First-principles data

Calculations on AuBa [R-3m, no. 166] (on the lattice of BaIr) with DFT (r2SCAN) (remark: doubtful) yield a min. optical phonon freq. at Γ (imag. as negative) of 49.67 cm^-1.
With DFT-PBEsol, we obtain for ZnMg3Si2O8 [R-3m, no. 166] (on the lattice of Mg3ZnGe2O8) a min. optical phonon freq. at Γ (imag. as negative) of 108.5 cm^-1, a one-third of the trace of the high-frequency dielectric tensor of 3.420, a static refractive index n(0) averaged over directions of 1.849 and a n_e − n_o of -0.035.
With DFT (r2SCAN), we obtain for PbGa2MgN4 [I-42m, no. 121] a min. optical phonon freq. at Γ (imag. as negative) of 138.8 cm^-1, a direction-averaged lattice contribution to the thermal conductivity at room temperature of 50.48 W m-1 K-1, a κ_ph(300 K) perpendicular to the c axis of 51.49 W m-1 K-1 and a phonon thermal conductivity along the c-axis at room temperature of 48.46 W m-1 K-1.
With HSE06+D3(BJ), we obtain for InGaS2Se [Cmc21] (-2.25% uniaxial strain along [010]) a min. optical phonon freq. at Γ (imag. as negative) of 44.61 cm^-1.